hexagonal calcium nickel arsenide (Ca$_6$NiAs$_2$) (space group P$\bar{6}$2m, no. 189), neutral As vacancy, 27-site supercell, all Δμ = 0 relative to the elemental phases | GGA-PBEsol | formation enthalpy 3.21 eV
Ga8P3As2Sb3 (space group P3m1), neutral Ga vacancy (next to 4 P), 48-atom cell, from the pure elements | GGA-PBEsol | formation enthalpy 3.76 eV
Sc2AgGa (space group Fm-3m), neutral Sc-on-Ga antisite, 32-atom cell, from the pure elements | GGA-PBEsol | formation enthalpy 2.76 eV
tetragonal RuIn$_2$ intermetallic (space group P4/mmm, no. 123), neutral Ru vacancy, In-rich case, periodic cell with 24 atoms | SCAN+rVV10 (remark: doubtful: it includes the strain energy of another functional's geometry) | formation enthalpy -0.05 eV
rhombohedral Ni$_3$Cu$_3$Al$_2$ intermetallic (space group R3m, no. 160), neutral Al vacancy (8-fold site), 32-site supercell, all Δμ = 0 relative to the elemental phases | r2SCAN+rVV10 | formation enthalpy 2.44 eV
Sc3ZrSn2N2 (space group P3m1), neutral N vacancy (next to 3 Sc and 3 Zr), 32-atom cell, from the pure elements | HSE (remark: doubtful: it includes the strain energy of another functional's geometry) | formation enthalpy 4.45 eV
tetragonal ordered Hf$_{1.5}$Zr$_{0.5}$Rh (space group P4/mmm, no. 123), neutral Zr-on-Hf antisite (13-fold site), 24-site supercell, all Δμ = 0 relative to the elemental phases | PET-OMat-S (machine-learned potential) | formation enthalpy 0.05 eV
tetragonal barium lanthanum sulfide (BaLa$_5$S$_8$) (space group I$\bar{4}$, no. 82), neutral La vacancy (site 1 of 2), 28-site supercell, all Δμ = 0 relative to the elemental phases | r2SCAN+D4 (remark: doubtful: the cell, or its vacuum, may be too small for this result) | formation enthalpy 4.68 eV
rhombohedral Y$_4$TeSe$_2$ (space group R$\bar{3}$m, no. 166), neutral interstitial Se, 28-site supercell, all Δμ = 0 relative to the elemental phases | MACE-MPA-0 (machine-learned potential) | formation enthalpy -3.01 eV
orthorhombic ordered Si$_{0.5}$Ge$_{0.3}$Sn$_{0.2}$ (space group Imm2, no. 44), neutral Ge-on-Sn antisite (next to 2 Ge and 2 Si), 30-site supercell, all Δμ = 0 relative to the elemental phases | HSE (remark: doubtful: it includes the strain energy of another functional's geometry) | formation enthalpy -0.29 eV
cubic HfTaFe$_4$ intermetallic (space group F$\bar{4}$3m, no. 216), neutral Ta-on-Fe antisite, 24-site supercell, all Δμ = 0 relative to the elemental phases | mBEEF (remark: doubtful: it includes the strain energy of another functional's geometry) | formation enthalpy 0.55 eV
Mg3Y3PdGa2 (space group P31m), neutral Y interstitial, 27-atom cell, from the pure elements | r²SCAN (remark: doubtful: a label or description may not fit the structure that was computed) | formation enthalpy 2.86 eV
monoclinic zirconium niobium telluride (ZrNbTe$_4$) (space group C2/m, no. 12), neutral Nb vacancy, 36-site supercell, all Δμ = 0 relative to the elemental phases | rVV10 | formation enthalpy 2.09 eV
monoclinic ordered Hf$_{0.25}$Zr$_{0.25}$Ti$_{0.5}$Si$_2$ (space group Pm, no. 6), neutral Si vacancy (site 6 of 8), 24-site supercell, all Δμ = 0 relative to the elemental phases | r²SCAN | formation enthalpy 0.98 eV
monoclinic ordered GeS$_{0.4}$Se$_{0.4}$Te$_{0.2}$ (space group Cm, no. 8), neutral Te-on-Se antisite (site 2 of 2), 30-site supercell, all Δμ = 0 relative to the elemental phases | r²SCAN (remark: doubtful: it includes the strain energy of another functional's geometry) | formation enthalpy 0.52 eV
tetragonal CaTi$_2$Ga$_4$ intermetallic (space group I4/mmm, no. 139), neutral Ti vacancy, 28-site supercell, all Δμ = 0 relative to the elemental phases | HSE (remark: doubtful: it includes the strain energy of another functional's geometry) | formation enthalpy 1.80 eV
cubic radium vanadium niobium oxide (Ra$_2$VNbO$_6$) (space group Fm$\bar{3}$m, no. 225), neutral Ra vacancy, 30-site supercell, all Δμ = 0 relative to the elemental phases | GGA-PBEsol (remark: not the ground state) | formation enthalpy 4.48 eV
monoclinic AlGaSSe$_2$ (space group Cc, no. 9), neutral Se vacancy (next to 2 Al and 1 Ga), 30-site supercell, all Δμ = 0 relative to the elemental phases | GGA-PBEsol | formation enthalpy 3.06 eV
rhombohedral lithium iridium silver oxide (LiIr$_2$AgO$_6$) (space group R3, no. 146), neutral Ag-on-Li antisite, 40-site supercell, all Δμ = 0 relative to the elemental phases | r2SCAN-L (remark: doubtful: it includes the strain energy of another functional's geometry) | formation enthalpy 3.90 eV
tetragonal ordered Sr$_{0.5}$Ca$_{0.5}$CrO$_4$ (space group I$\bar{4}$m2, no. 119), neutral Cr vacancy (site 2 of 2), 36-site supercell, all Δμ = 0 relative to the elemental phases | r²SCAN | formation enthalpy 15.31 eV
cubic IrAsTe (space group P2$_1$3, no. 198), neutral Ir-on-As antisite, 48-site supercell, all Δμ = 0 relative to the elemental phases | BEEF-vdW (remark: doubtful: it includes the strain energy of another functional's geometry) | formation enthalpy 2.55 eV
monoclinic ScCu$_9$Al$_2$ intermetallic (space group C2/m, no. 12), neutral interstitial O, 36-site supercell, all Δμ = 0 relative to the elemental phases | HSE (remark: doubtful: it includes the strain energy of another functional's geometry) | formation enthalpy -3.06 eV
tetragonal ordered Ir$_3$In$_{0.5}$Al$_{0.5}$ (space group P4/mmm, no. 123), neutral Ir-on-Al antisite, 32-site supercell, all Δμ = 0 relative to the elemental phases | r²SCAN | formation enthalpy 0.75 eV
ZnPS3, neutral S vacancy (site 2 of 3) in a sheet, 30-atom cell, from the pure elements | HSE | formation enthalpy 1.39 eV
monoclinic SnPbSSe (space group Cm, no. 8), neutral S-on-Pb antisite (site 1 of 2), 36-site supercell, all Δμ = 0 relative to the elemental phases | PET-OMAD-S (machine-learned potential) | formation enthalpy 2.03 eV
tetragonal ordered W$_{0.75}$Mo$_{0.25}$ (space group P4/mmm, no. 123), neutral interstitial C, 32-site supercell, all Δμ = 0 relative to the elemental phases | GGA-PBEsol | formation enthalpy 1.83 eV
monoclinic cadmium tin zinc oxide (Cd$_2$Sn$_3$ZnO$_6$) (space group Cm, no. 8), neutral Cd-on-Sn antisite (site 3 of 3), 24-site supercell, all Δμ = 0 relative to the elemental phases | r2SCAN+rVV10 | formation enthalpy 2.09 eV
cubic Ag$_4$SnBi intermetallic (space group F$\bar{4}$3m, no. 216), neutral Sn vacancy, 24-site supercell, all Δμ = 0 relative to the elemental phases | GGA-PBEsol | formation enthalpy 0.84 eV
monoclinic GeSi$_{13}$ (space group Cm, no. 8), neutral interstitial Ge, Ge-rich case, periodic cell with 28 atoms | TPSS (remark: doubtful: it includes the strain energy of another functional's geometry) | formation enthalpy 3.78 eV
tetragonal Rh$_4$CuZn$_3$ intermetallic (space group I4/mmm, no. 139), neutral Rh-on-Zn antisite (site 2 of 2), 32-site supercell, all Δμ = 0 relative to the elemental phases | r²SCAN | formation enthalpy 1.18 eV
triclinic La$_3$Rh$_2$In$_3$ intermetallic (space group P$\bar{1}$, no. 2), neutral In vacancy (3-fold site), 32-site supercell, all Δμ = 0 relative to the elemental phases | PET-OMat-S (machine-learned potential) | formation enthalpy 2.07 eV
hexagonal BaY$_3$Ru intermetallic (space group P6$_3$/mmc, no. 194), neutral Ru vacancy, 30-site supercell, all Δμ = 0 relative to the elemental phases | r2SCAN+D3(BJ) (remark: doubtful: it includes the strain energy of another functional's geometry) | formation enthalpy 1.78 eV